formula  space group  theory  remark  enthalpy of formation [eV/atom]  measured
Co1 Rh1  Cmmm, #65  LDA  -  0.31  -
carborundum  I-4m2, #119  GGA-PBE  doubtful: it includes the strain energy of another functional's geometry  0.42  SiC (phase not stated): formation enthalpy -65.3 kJ/mol (298 K)